Simulation summary

solid C2F6Te2 (SMILES FC(F)(F)[Te][Te]C(F)(F)F), molecular crystal, space group P21/c, 4 formula units per primitive cell / r2SCAN+rVV10//rev-vdW-DF2 (remark: the same calculation in rev-vdW-DF2 missed its lab check on differences between like compounds; melting and decomposition are ignored) / log10 VP (Pa, -75 °C) -3.5 / log10 VP (Pa, -25 °C) 0.4 / log10 VP (Pa, 25 °C) 2.9 / T_sub(P_vap = 1 Torr) 280 K
solid Ni(C9H21Si2)2 (C9H21Si2 has SMILES C[Si](C)(C)C=C[CH-][Si](C)(C)C), molecular crystal, space group P-1 / rev-vdW-DF2 (remark: this method missed its lab check on differences between like compounds; melting and decomposition are ignored; this method overstates metal-organics' vapor pressures, on average over tenfold; this functional's sublimation energies depend on the pseudopotentials) / log10 VP (Pa, 25 °C) -4.4 / log10 VP (Pa, 100 °C) -0.1 / log10 VP (Pa, 150 °C) 1.9 / log10 VP (Pa, 200 °C) 3.5 / T_sub(P_vap = 1 Torr) 429 K
solid C6H14S2Te (SMILES CC(C)S[Te]SC(C)C), P-1 molecular crystal with 2 formula units in the primitive unit cell / PBE0-D4//rev-vdW-DF2 (remark: the same calculation in rev-vdW-DF2 missed its lab check on differences between like compounds; melting and decomposition are ignored) / log10 VP (Pa, 25 °C) 0.2 / log10 VP (Pa, 75 °C) 2.5 / log10 VP (Pa, 125 °C) 4.3 / log10 VP (Pa, 175 °C) 5.6 / T_sub(P_vap = 1 Torr) 338 K
solid Ba2(C9H19N4)4 (C9H19N4 has SMILES CC(=CC(C)=NN(C)C)[N-]N(C)C), molecular crystal, space group P-1, Z = 1 in the primitive cell / r2SCAN+rVV10//rev-vdW-DF2 (remark: the same calculation in rev-vdW-DF2 missed its lab check on differences between like compounds; melting and decomposition are ignored; a very soft mode may overstate the entropy and pressure) / log10 VP (Pa, 25 °C) -13.5 / log10 VP (Pa, 175 °C) -1.8 / log10 VP (Pa, 225 °C) 0.5 / log10 VP (Pa, 275 °C) 2.4 / T_sub(P_vap = 1 Torr) 540 K
solid Ga(hfac)(Me)2, hypothetical I41/a molecular crystal with the packing of its In counterpart, primitive cell with Z = 8, disorder represented by an ordered model / PBE0-D4//rev-vdW-DF2 (remark: the same calculation in rev-vdW-DF2 missed its lab check on differences between like compounds; melting and decomposition are ignored; this method overstates metal-organics' vapor pressures, on average over tenfold) / log10 VP (Pa, -75 °C) 0.5 / log10 VP (Pa, -25 °C) 3.8 / log10 VP (Pa, 25 °C) 5.9 / T_sub(P_vap = 1 Torr) 220 K
solid Ru(GeCl3)2(CO)4, molecular crystal, space group P21/c, 2 formula units per primitive cell / r2SCAN+rVV10//rev-vdW-DF2 (remark: the same calculation in rev-vdW-DF2 missed its lab check on differences between like compounds; melting and decomposition are ignored; a very soft mode may overstate the entropy and pressure) / log10 VP (Pa, 25 °C) -2.9 / log10 VP (Pa, 50 °C) -1.3 / log10 VP (Pa, 100 °C) 1.3 / log10 VP (Pa, 150 °C) 3.2 / T_sub(P_vap = 1 Torr) 394 K
solid Cu(C5H2F7N2)2 (C5H2F7N2 has SMILES N=C(C(F)=C([NH-])C(F)(F)F)C(F)(F)F), P21/c molecular crystal with 4 formula units in the primitive unit cell / rev-vdW-DF2 (remark: this method missed its lab check on differences between like compounds; melting and decomposition are ignored; this method overstates metal-organics' vapor pressures, on average over tenfold; this functional's sublimation energies depend on the pseudopotentials) / log10 VP (Pa, 25 °C) -2.3 / log10 VP (Pa, 50 °C) -0.7 / log10 VP (Pa, 100 °C) 1.7 / log10 VP (Pa, 150 °C) 3.5 / T_sub(P_vap = 1 Torr) 384 K
solid Ga(iPr-guan)3, molecular crystal, space group P-1, 2 formula units per primitive cell, hypothetical packing copied from the In analogue / rev-vdW-DF2 (remark: this method missed its lab check on differences between like compounds; melting and decomposition are ignored; this method overstates metal-organics' vapor pressures, on average over tenfold; this functional's sublimation energies depend on the pseudopotentials) / log10 VP (Pa, 25 °C) -8.2 / log10 VP (Pa, 175 °C) 0.3 / log10 VP (Pa, 225 °C) 2.0 / log10 VP (Pa, 275 °C) 3.4 / T_sub(P_vap = 1 Torr) 502 K
solid Mg(C8H20N2)(hfac)2 (C8H20N2 has SMILES CCN(CC)CCN(C)C), molecular crystal, SG P21/c, 4 f.u./primitive cell, disordered structure treated as ordered / PBE0-D4//rev-vdW-DF2 (remark: the same calculation in rev-vdW-DF2 missed its lab check on differences between like compounds; melting and decomposition are ignored; this method overstates metal-organics' vapor pressures, on average over tenfold) / log10 VP (Pa, 25 °C) 2.0 / log10 VP (Pa, 50 °C) 3.3 / log10 VP (Pa, 100 °C) 5.3 / log10 VP (Pa, 150 °C) 6.8 / T_sub(P_vap = 1 Torr) 300 K
solid Gd(thd)3(bipy), hypothetical molecular crystal isostructural with its dysprosium counterpart, space group P-1, 2 formula units per primitive cell / r2SCAN-D4//rev-vdW-DF2 (remark: the same calculation in rev-vdW-DF2 missed its lab check on differences between like compounds; melting and decomposition are ignored; this method overstates metal-organics' vapor pressures, on average over tenfold) / log10 VP (Pa, 25 °C) -8.4 / log10 VP (Pa, 200 °C) 3.2 / log10 VP (Pa, 250 °C) 5.0 / log10 VP (Pa, 300 °C) 6.6 / T_sub(P_vap = 1 Torr) 449 K
solid Cr(C13H15)2 (C13H15 has SMILES CC(C)(C)[c-]1ccc2ccccc21), P21/c molecular crystal with 2 formula units in the primitive unit cell / r2SCAN-D4//rev-vdW-DF2 (remark: the same calculation in rev-vdW-DF2 missed its lab check on differences between like compounds; melting and decomposition are ignored; this method overstates metal-organics' vapor pressures, on average over tenfold) / log10 VP (Pa, 25 °C) -4.5 / log10 VP (Pa, 150 °C) 2.0 / log10 VP (Pa, 200 °C) 3.6 / log10 VP (Pa, 250 °C) 4.9 / T_sub(P_vap = 1 Torr) 427 K
solid Ru(C5Me5)(CO)2Cl, molecular crystal, SG P-1, 2 f.u./primitive cell, disordered structure treated as ordered / r2SCAN+rVV10//rev-vdW-DF2 (remark: the same calculation in rev-vdW-DF2 missed its lab check on differences between like compounds; melting and decomposition are ignored) / log10 VP (Pa, 25 °C) -4.1 / log10 VP (Pa, 75 °C) -1.2 / log10 VP (Pa, 125 °C) 1.0 / log10 VP (Pa, 175 °C) 2.7 / T_sub(P_vap = 1 Torr) 429 K
solid Mo(C4H7)(C5H5)(CO)2 (C4H7 has SMILES C=C([CH2-])C), hypothetical molecular crystal isostructural with its chromium counterpart, space group P21/c, 4 formula units per primitive cell / rev-vdW-DF2 (remark: this method missed its lab check on differences between like compounds; melting and decomposition are ignored; this method overstates metal-organics' vapor pressures, on average over tenfold; this functional's sublimation energies depend on the pseudopotentials) / log10 VP (Pa, 25 °C) -0.9 / log10 VP (Pa, 50 °C) 0.4 / log10 VP (Pa, 100 °C) 2.5 / log10 VP (Pa, 150 °C) 4.0 / T_sub(P_vap = 1 Torr) 364 K
solid Al(hmds)2(C7H13N)H (C7H13N has SMILES C1CN2CCC1CC2), hypothetical molecular crystal isostructural with its gallium counterpart, space group P-1, 2 formula units per primitive cell / r2SCAN+rVV10//rev-vdW-DF2 (remark: the same calculation in rev-vdW-DF2 missed its lab check on differences between like compounds; melting and decomposition are ignored) / log10 VP (Pa, 25 °C) -8.3 / log10 VP (Pa, 200 °C) 1.0 / log10 VP (Pa, 250 °C) 2.5 / log10 VP (Pa, 300 °C) 3.7 / T_sub(P_vap = 1 Torr) 511 K
solid Os(C5H4Br)(C5H5) (C5H4Br has SMILES Brc1ccc[cH-]1), hypothetical molecular crystal isostructural with its ruthenium counterpart, space group P21/m, 2 formula units per primitive cell / rev-vdW-DF2 (remark: this method missed its lab check on differences between like compounds; melting and decomposition are ignored; this method overstates metal-organics' vapor pressures, on average over tenfold; this functional's sublimation energies depend on the pseudopotentials) / log10 VP (Pa, 25 °C) -1.1 / log10 VP (Pa, 50 °C) 0.2 / log10 VP (Pa, 100 °C) 2.2 / log10 VP (Pa, 150 °C) 3.8 / T_sub(P_vap = 1 Torr) 370 K
solid Pb(C14H23)2 (C14H23 has SMILES CC(C)c1cc(C(C)C)c(C(C)C)[cH-]1), molecular crystal, space group P-1, Z = 1 in the primitive cell / r2SCAN+rVV10//rev-vdW-DF2 (remark: the same calculation in rev-vdW-DF2 missed its lab check on differences between like compounds; melting and decomposition are ignored; a very soft mode may overstate the entropy and pressure) / log10 VP (Pa, 25 °C) -6.6 / log10 VP (Pa, 125 °C) 0.2 / log10 VP (Pa, 175 °C) 2.4 / log10 VP (Pa, 225 °C) 4.2 / T_sub(P_vap = 1 Torr) 441 K
solid B3N3Cl6 (SMILES ClB1N(Cl)B(Cl)N(Cl)B(Cl)N1Cl), molecular crystal, space group R3, 1 formula unit per primitive cell / PBE0-D4//rev-vdW-DF2 (remark: the same calculation in rev-vdW-DF2 missed its lab check on differences between like compounds; melting and decomposition are ignored) / log10 VP (Pa, 25 °C) -0.7 / log10 VP (Pa, 75 °C) 1.6 / log10 VP (Pa, 125 °C) 3.4 / log10 VP (Pa, 175 °C) 4.7 / T_sub(P_vap = 1 Torr) 361 K
solid Zr2(thd)2(OiPr)6, molecular crystal, s.g. P-1, 1 formula unit per primitive cell, crystallographic disorder resolved into an ordered model / PBE0-D4//rev-vdW-DF2 (remark: the same calculation in rev-vdW-DF2 missed its lab check on differences between like compounds; melting and decomposition are ignored; this method overstates metal-organics' vapor pressures, on average over tenfold; a very soft mode may overstate the entropy and pressure) / log10 VP (Pa, 175 °C) 4.4 / log10 VP (Pa, 225 °C) 6.2 / log10 VP (Pa, 275 °C) 7.7
solid aluminum acetylacetonate (Al(acac)3), P21/c molecular crystal with 4 formula units in the primitive unit cell / r2SCAN-D4//rev-vdW-DF2 (remark: the same calculation in rev-vdW-DF2 missed its lab check on differences between like compounds; melting and decomposition are ignored; this method overstates metal-organics' vapor pressures, on average over tenfold) / log10 VP (Pa, 25 °C) -2.5 / log10 VP (Pa, 75 °C) 0.7 / log10 VP (Pa, 125 °C) 3.1 / log10 VP (Pa, 175 °C) 4.9
solid Mn(C5H5)(C3F4)(CO)2 (C3F4 has SMILES FC(F)=C=C(F)F), P-1 molecular crystal with 2 formula units in the primitive unit cell / PBE0-D4//rev-vdW-DF2 (remark: the same calculation in rev-vdW-DF2 missed its lab check on differences between like compounds; melting and decomposition are ignored; this method overstates metal-organics' vapor pressures, on average over tenfold) / log10 VP (Pa, 0 °C) 1.9 / log10 VP (Pa, 25 °C) 3.1 / log10 VP (Pa, 50 °C) 4.1 / log10 VP (Pa, 100 °C) 5.8 / T_sub(P_vap = 1 Torr) 278 K